Calculated properties

6.0 HCl/nm² adsorbed on hydroxylated monoclinic ZrO2(-111) with an initial bridging-OH coverage of 4.5 nm⁻², reaction HCl(g) → HCl(surface, split or whole), surface area of 1.33 nm² per cell by HSE06//r2SCAN+rVV10 (remark: not checked against measurements; a rebuilt layer, which a real surface needn't reach) → mean reaction energy between zero coverage and this coverage -1.09 eV, ΔEr averaged over the coverage interval starting at 4.5 nm⁻² and ending at this coverage -0.22 eV